Simulation summary

Crystal, Space group, Method, Remark, Result
VBr4F, Fmm2, HSE06, -, theoretical electronic band gap 1.46 eV
CeRh, Pm-3m, PBE, -, maximum local magnetic moment 0.51 Bohr magnetons; magnetisation μ_0M 0.15 T; magnitude of the spin polarization at the Fermi level 68 %; energy of the lowest non-ferromagnetic order relative to the ferromagnetic state 7 meV per magnetic atom
NaSmO2, I41/amd, HSE06, 4f levels left out, theoretical direct band gap 5.37 eV
TaWB2, Amm2, r2SCAN, -, volume per atom 10.8 A^3/atom
RbKBr2, R-3m, r²SCAN+rVV10, -, volume per atom 37.5 A^3/atom
MgInGaO4, R3m, r2SCAN, -, formation energy from the elements -2.25 eV atom⁻¹
KBBF (KBe2(BO3)F2), -, HSE06, -, magnetic moment per atom 0.00 μB/atom
Li2LaPd2, I4/mmm, r²SCAN+rVV10, -, bulk modulus of elasticity 55 GPa; rigidity modulus 19 GPa; elastic modulus (E) 52 GPa
ZnCN2, R-3m, r²SCAN+D4, -, theoretical direct band gap 3.82 eV
HgCo2S4, Fd-3m, PBE, -, density 6.10 g/cm³; ΔE vs. competing phases 16 meV atom⁻¹; crystal binding energy relative to isolated atoms 3.54 eV atom⁻¹
ScHS, P63/mmc, a fit to the RPA's screening (on r²SCAN's bands), -, screening parameter μ 1.41 Å⁻¹
AgFe3O6, R3, r2SCAN, -, maximum local magnetic moment 3.65 Bohr magnetons; magnetisation μ_0M 0.34 T; energy of the lowest non-ferromagnetic order relative to the ferromagnetic state -160 meV per magnetic atom
NaAlTe2, I4/mcm, HSEsol, -, volume per atom 28.1 A^3/atom
BaCuS2, P21/c, r2SCAN, -, formation energy from the elements -1.26 eV atom⁻¹
Li2ZrF6, P-31m, r²SCAN0, -, formation energy from the elements -3.79 eV atom⁻¹
Mg4SiP4, P-43m, r2SCAN, -, volume per atom 21.0 A^3/atom